Simulation summary

| Compound | Symmetry | Method | Result |
|---|---|---|---|
| Bi2In8Rh | Cm, monoclinic | DFT (r2SCAN) | avg. Bader vol. (Rh) 21.0 Å^3; avg. Bader vol. (In) 25.0 Å^3; avg. Bader vol. (Bi) 34.1 Å^3 |
| Ag5ScCa4 | P4/mmm, tetragonal | DFT (r2SCAN) | avg. Bader vol. (Ca) 15.0 Å^3; avg. Bader vol. (Sc) 12.7 Å^3; avg. Bader vol. (Ag) 33.2 Å^3 |
| Ag6CdTe4 | I-42m | r2SCAN+rVV10 | avg. Bader vol. (Ag) 19.4 Å^3; avg. Bader vol. (Cd) 20.9 Å^3; avg. Bader vol. (Te) 32.3 Å^3 |
| FeCr3 | P2/m, monoclinic | DFT (r2SCAN) | avg. Bader vol. (Cr) 12.0 Å^3; avg. Bader vol. (Fe) 13.3 Å^3 |
| Cu9Mg2Ho | P63/mmc, hexagonal | DFT (r2SCAN) | avg. Bader vol. (Ho) 15.8 Å^3; avg. Bader vol. (Mg) 6.3 Å^3; avg. Bader vol. (Cu) 15.7 Å^3 |
| IrCuAu | P4/nmm | DFT (r2SCAN) | avg. Bader vol. (Ir) 15.4 Å^3; avg. Bader vol. (Cu) 10.7 Å^3; avg. Bader vol. (Au) 17.5 Å^3 |
| Zr3Zn5 | Amm2 | DFT (r2SCAN) | avg. Bader vol. (Zr) 16.7 Å^3; avg. Bader vol. (Zn) 17.9 Å^3 |
| Ru5Rh3 | Pmm2 | DFT (r2SCAN) | avg. Bader vol. (Ru) 13.4 Å^3; avg. Bader vol. (Rh) 13.8 Å^3 |
| Ti3Ir2Ge3 | P-62m | DFT (r2SCAN) | avg. Bader vol. (Ti) 9.9 Å^3; avg. Bader vol. (Ir) 20.4 Å^3; avg. Bader vol. (Ge) 18.8 Å^3 |
| EuCs3F6 | R-3m, rhombohedral | DFT (r2SCAN) | avg. Bader vol. (Cs) 36.7 Å^3; avg. Bader vol. (Eu) 15.1 Å^3; avg. Bader vol. (F) 18.1 Å^3 |
| Al2PdY3 | P4/mmm, tetragonal | DFT (r2SCAN) | avg. Bader vol. (Y) 16.9 Å^3; avg. Bader vol. (Pd) 28.3 Å^3; avg. Bader vol. (Al) 28.9 Å^3 |
| Nd2NCl2F | Ibam, orthorhombic | DFT (r2SCAN) | avg. Bader vol. (Nd) 18.0 Å^3; avg. Bader vol. (N) 14.2 Å^3; avg. Bader vol. (Cl) 26.7 Å^3; avg. Bader vol. (F) 12.4 Å^3 |
| Y6SeS5 | C2/m, monoclinic | DFT (r2SCAN) | avg. Bader vol. (Y) 15.5 Å^3; avg. Bader vol. (Se) 30.7 Å^3; avg. Bader vol. (S) 27.2 Å^3 |
| ZrMnNaS3 | Cmcm, orthorhombic | DFT (r2SCAN) | avg. Bader vol. (Na) 10.1 Å^3; avg. Bader vol. (Mn) 12.2 Å^3; avg. Bader vol. (Zr) 13.3 Å^3; avg. Bader vol. (S) 29.1 Å^3 |
| Ga2Ca5N4 | Cmce, orthorhombic | DFT (r2SCAN) | avg. Bader vol. (Ca) 14.1 Å^3; avg. Bader vol. (Ga) 20.3 Å^3; avg. Bader vol. (N) 18.6 Å^3 |
| AlRuHf | Cmcm, orthorhombic | DFT (r2SCAN) | avg. Bader vol. (Hf) 14.4 Å^3; avg. Bader vol. (Ru) 27.3 Å^3; avg. Bader vol. (Al) 8.8 Å^3 |